Computed values

## Nb$_{2}$Cd$_{3}$Sb$_{3}$P (space group R3m)
PET-OMAD-S (machine-learned potential) results
remark: doubtful: the cell and its end members may not have kept one structure
mixing energy relative to Nb$_{2}$Cd$_{3}$P$_{4}$ and Nb$_{2}$Cd$_{3}$Sb$_{4}$ in the P-43m structure: -27.38 meV atom⁻¹